First-principles data

Within PBEsol, a (11-20) film of YPd2Sb (about 11 Å thick (on the ordered crystal's own axes), with Ni for the outermost Pd) is found to have a mean nearest-neighbor separation of 2.678 Å, a z_max − z_min of the atomic positions of 9.117 Å and a distance from a substituted site to the nearest host atom in the film of 2.535 Å.
Within r²SCAN+rVV10, Ge substituting for Sb in Cs2K2ZnSb2 (R-3m) (1 in 8) is found to have a total spin moment m_s of the cell of 1 μB and a maximum site-projected spin moment of 0.219 μB.
Within r²SCAN, Ba2MgB2S6(1 0 0) (#12) (t_film = 14.9 Å) is found to have an E_vac − E_VBM of 4.39 eV.
Within r²SCAN, Zr2PdNi3Al2 (#156) is found to have a lattice parameter a of 4.121 Å and a c lattice constant of 8.240 Å.
Within PBEsol, Fe2Pd8Ag (#12) is found to have an atomic volume of 14.3 Å3/atom.
Within rVV10, the Bi_Se defect in α-GeSe (#62) (1 in every 16 substituted) is found to have a substitutional energy of 1.72 eV.
Nb4Rh (#166) was studied in PET-OMat-S (machine-learned potential), where its atomic volume equals 17.4 Å3/atom.
Ru2Pd2SbAs (#115) was studied in PBEsol, where its DOS within ~0.4 eV of E_F equals 0.561 states/eV per atom, its arithmetic mean of the Voigt and Reuss shear moduli equals 58.44 GPa, its Young's modulus (Voigt–Reuss–Hill average) equals 158.3 GPa, its mixing energy relative to RuPdSb and RuPdAs in the F-43m structure equals 9.397 meV per atom, its polycrystalline Poisson's ratio ν (Hill average) equals 0.355 and its longitudinal wave speed c_L in a polycrystal equals 5.086 km/s.
Within TM, Pd substituting for Cr in Cr2AlC MAX phase (P63/mmc) (1 in 16) (remark: doubtful: it includes the strain energy of another functional's geometry) is found to have a substitutional energy of 1.22 eV.
The V_B^× defect in Co3BSn (#221) (cell size N_atoms = 35) was studied in r²SCAN, where its DOS within ~0.4 eV of E_F equals 0.533 states/eV per atom, its spin polarisation in the vicinity of the Fermi level equals -21.60 %, its total spin moment m_s of the cell equals 18 μB and its maximum site-projected spin moment equals 1.045 μB.
The Nb_Ta defect in TaIr5Al4 (#123) (1 in every 4 substituted) was studied in r²SCAN, where its DOS within ~0.4 eV of E_F equals 0.192 states/eV per atom.
Within r²SCAN, Ta6V7(10-11) (#166) (t_film = 8.5 Å) is found to have a mean nearest-neighbor separation of 2.577 Å, a vertical distance between the film's topmost and bottommost nuclei of 7.721 Å and a minimum distance between any two atoms of 2.235 Å.
Zr4NbN5 (#166) was studied in PBEsol, where its DOS within ~0.4 eV of E_F equals 0.335 states/eV per atom.
Within PBEsol, Co4PdNi3(0 1 0) (#12) (t_film = 3.8 Å) is found to have a workfunction of 4.58 eV.
Within r²SCAN, Sr2LaLuF10 (#5) is found to have a ΔH_f of -4.36 eV/atom.
The (100) surface of Ca2ZnO3 (Cmc21) (11.2 Å film) was studied in HSE12s (remark: doubtful: it includes the strain energy of another functional's geometry), where its surface energy equals 0.88 J/m2.
The (001) surface of NaMoF6 (Fm-3m) (4.2 Å film) was studied in HSE06, where its calculated bandgap energy equals 2.38 eV.
The V_Ga^× defect in GdCo3Ga2 (#191) (cell size N_atoms = 36) was studied in PBEsol+DMFT, where its largest persistent d-electron local moment in the paramagnet equals 0.675 μB and its largest equal-time local magnetic moment of any d shell equals 1.548 μB.
Within r²SCAN, ordered MoAs0.75P0.25 (#6) is found to have a theoretical density of 8.384 g/cm³, a mean nearest-neighbor separation of 2.508 Å, a lattice parameter a of 5.955 Å, a b-axis lattice constant of 3.348 Å, a c lattice constant of 6.354 Å and an angle between the a and c axes of the conventional cell of 90.22 degrees.
A nanosheet of SrCdAsI (#166) (layer count 2) was studied in optB88-vdW, where its E_vac − E_CBM equals 5.02 eV.
The V_Hf^× defect (11-fold site) in Hf6GaBi2 (#189) (cell size N_atoms = 27) was studied in OFR2, where its DOS within ~0.4 eV of E_F equals 0.545 states/eV per atom.
BeAg2I4(1 0 1) (#121) (t_film = 16.7 Å) was studied in r²SCAN, where its E_vac − E_VBM equals 6.32 eV.
Hf2AsP (R-3m) was studied in r²SCAN+SOC, where its DOS within ~0.4 eV of E_F equals 0.389 states/eV per atom.
Within HISS, Pd9Te17N (#160) is found to have a DOS within ~0.4 eV of E_F of 0.356 states/eV per atom.